Calculated properties

Q: What does r2SCAN give for Br substituting for Se (next to 3 Cd and 1 Zn) in Cd2ZnSeTe2 (P3m1) (1 in 6)?
A: The theoretical widest band gap in the vicinity of the Fermi level is 0.337 eV and the theoretical energy of the lowest unoccupied state relative to the highest occupied state is 0.000 eV.

Task: estimate the HISS result for the (10-10) hexagonal intermetallic CoPt₅ surface (P-62m, no. 189) (thickness t = 12.3 Å) (remark: doubtful: it includes the strain energy of another functional's geometry).
Answer: surface formation energy 1.34 J/m²

Q: What does rSCAN give for W substituting for Ta (W_{Ta}) in rhombohedral HfTaC₂ (hafnium tantalum carbide) (R-3m, no. 166) (1-in-7 replacement)?
A: The N(E) within ~0.4 eV of EF is 0.268 states/eV per atom.

Task: estimate the r²SCAN+D3(BJ) result for Cl substituting for Se (Cl_{Se}) (site 2 of 3) in a sheet of Mo₂SSe₃ (1-in-18 replacement) (remark: doubtful).
Answer: WF 4.26 eV

Q: What does TASK give for La substituting for Ba (La_{Ba}) (11-fold site) in monoclinic Ba₂InTe₄ (barium indium telluride) (P2₁/m, no. 11) (1-in-8 replacement) (remark: doubtful)?
A: The N(E) within ~0.4 eV of EF is 0.116 states/eV per atom.

Q: What does PBEsol give for a (100) film of Au2Ag3 (about 10 Å thick)?
A: The unit-cell parameter a is 5.010 Å, the b-axis length is 7.408 Å, the mean distance to the closest neighbouring atom is 2.777 Å and the thickness excluding van der Waals radii is 7.218 Å.

Task: estimate the LDA result for Ti substituting for Sb (Ti_{Sb}) in rhombohedral SnSb₂Te₄ (R-3m, no. 166) (1-in-8 replacement) (remark: doubtful: it includes the strain energy of another functional's geometry).
Answer: substitutional energy -0.76 eV

Q: What does HSE06 give for a (110) surface slab of Pb₃SnSe₄ (lead tin selenide) (roughly 12 Å in thickness, a {100} face of the cubic parent, outermost tin substituted with zinc)?
A: The ionization energy is 4.40 eV.

Task: estimate the HISS result for the (101) tetragonal intermetallic Fe₃Pt₂Pd surface (P4/mmm, no. 123) (thickness t = 10.4 Å).
Answer: WF 4.35 eV

Q: What does HSE06 give for rhombohedral intermetallic La₆Ir₂PtNi (R3, no. 146)?
A: The N(E) within ~0.4 eV of EF is 0.613 states/eV per atom.

Q: What does TPSS give for In2S3 (Cc)?
A: The theoretical band gap is 1.83 eV.
As measured, In2S3 (I41/amd) has a band gap of 2.1 eV.

Task: estimate the SCAN+rVV10 result for a neutral H interstitial defect (Hᵢ) in hexagonal Mg₃Y₃CuGe₂ (magnesium yttrium copper germanide) (P-62m, no. 189) (27-atom host supercell, chemical potentials taken from the elemental phases) (remark: doubtful: it includes the strain energy of another functional's geometry).
Answer: ΔEf -0.30 eV

Task: estimate the HISS result for a (100)-oriented surface of tetragonal SrPdMnGe₂ (strontium palladium manganese germanide) (I-4m2, no. 119) (thickness t = 4.3 Å).
Answer: net magnetization 0.77 μB/atom

Task: estimate the PBEsol result for the (001) orthorhombic intermetallic IrAl₂ surface (Cmcm, no. 63) (thickness t = 17.8 Å).
Answer: WF 4.28 eV

Task: estimate the r²SCAN+SOC result for W substituting for In (W_{In}) in cubic InTe (indium monotelluride) (Fm-3m, no. 225) (1-in-16 replacement).
Answer: N(E) within ~0.4 eV of EF 0.407 states/eV per atom

Q: What does r2SCAN give for monoclinic K₂Ir₂TeSe₃ (Cm, no. 8)?
A: The formation energy from the elements is -0.72 eV/atom.

Task: estimate the r²SCAN+rVV10 result for Cs substituting for Ba in BaMgLaRuO6 (I-4) (1 in 4) (remark: not the ground state).
Answer: net magnetic moment of the simulation cell (spin only) 11 Bohr magnetons and maximum local spin moment 1.579 Bohr magnetons

Task: estimate the PBEsol result for trigonal Ti₂SnO₆ (titanium tin oxide) (P-31m, no. 162).
Answer: wavenumber of the lowest-lying optical phonon at the Brillouin zone centre (negative if imaginary) 26.25 1/cm

Q: What does r²SCAN+D3(BJ) give for a (010)-oriented surface of monoclinic LaY₂ScO₆ (lanthanum yttrium scandium oxide) (Cm, no. 8) (thickness t = 5.6 Å)?
A: The surface formation energy is 1.51 J/m².

Q: What does r2SCAN give for MnZn2WO6 (R3) (remark: not the ground state)?
A: The theoretical widest band gap in the vicinity of the Fermi level is 1.314 eV and the theoretical energy of the lowest unoccupied state relative to the highest occupied state is 1.314 eV.

Q: What does HSE06 give for an atomically thin sheet of rhombohedral Li₂IrCl₆ (lithium hexachloroiridate(IV)) (R-3, no. 148) (1 ML) (remark: doubtful)?
A: The theoretical band gap is 1.17 eV.

Task: estimate the SevenNet-0 (machine-learned potential) result for a neutral Co antisite on the Si site (Co_{Si}) in tetragonal Sc₂CoSi₂ (scandium cobalt silicide) (P4/mbm, no. 127) (30-atom host supercell, chemical potentials taken from the elemental phases).
Answer: ΔEf 1.65 eV

Task: estimate the r²SCAN+SOC result for the (100) orthorhombic intermetallic Pd₃In surface (Pmmn, no. 59) (thickness t = 6.9 Å).
Answer: N(E) within ~0.2 eV of EF 0.436 states/eV per atom

Task: estimate the HSE06 result for orthorhombic Hf₅ZrAl₂C₂ (hafnium zirconium aluminum carbide) (Amm2, no. 38).
Answer: N(E) within ~0.4 eV of EF 0.419 states/eV per atom

Q: What does MACE-MPA-0 (machine-learned potential) give for tetragonal La₂Pd₄P₃ (lanthanum palladium phosphide) (I-4m2, no. 119) (remark: without LO-TO splitting)?
A: The highest phonon wavenumber at q = 0 (without LO–TO splitting) is 310 1/cm.

Task: estimate the r2SCAN result for the (010) orthorhombic intermetallic Fe₃Al₂ surface (Fdd2, no. 43) (thickness t = 12.3 Å) (remark: doubtful: it includes the strain energy of another functional's geometry).
Answer: surface formation energy 1.90 J/m²

Task: estimate the HSE06 result for a neutral vacancy on the vanadium sublattice (v_{V}) in tetragonal Ti₂VCN₂ (I4/mmm, no. 139) (30-atom host supercell, chemical potentials taken from the elemental phases) (remark: doubtful: it includes the strain energy of another functional's geometry).
Answer: ΔEf 3.51 eV

Q: What does PET-MAD-S 1.6 (machine-learned potential) give for tetragonal K₄LiAg₃Se₄ (potassium lithium silver selenide) (I-42m, no. 121)?
A: The polycrystalline shear modulus in the Voigt-Reuss-Hill approximation is 14.33 GPa, the aggregate Young's modulus Y (VRH) is 36.69 GPa, the highest phonon frequency at q = 0 for the cell used in the calculation is 275.1 1/cm, the E_mix (ref. KAgSe and KLiSe, both P4/nmm) is 4.434 meV per atom, the Poisson's ratio νH in the Hill approximation is 0.280 and the polycrystalline longitudinal sound velocity is 3.308 km/s.

Q: What does LDA give for orthorhombic HgZn₂O₃ (mercury zinc oxide) (Fdd2, no. 43) (remark: doubtful: it includes the strain energy of another functional's geometry)?
A: The formation energy from the elements is -1.30 eV/atom.

Q: What does r²SCAN-L give for monoclinic In₂Ga₄Te₃SSe₂ (Cm, no. 8)?
A: The direction-averaged hole mass mh (harmonic mean) is 0.833 m0.

Q: What does BLYP give for the (001) surface of RuGeSi (P4/nmm) (10.7 Å film) (remark: doubtful)?
A: The WF is 4.01 eV.

Task: estimate the r2SCAN result for a (100)-oriented surface of orthorhombic Nb₃N (niobium nitride) (Pnma, no. 62) (thickness t = 8.2 Å).
Answer: mean distance to the closest neighbouring atom 2.133 Å, film thickness (nucleus to nucleus) 6.826 Å and min. internuclear distance 2.094 Å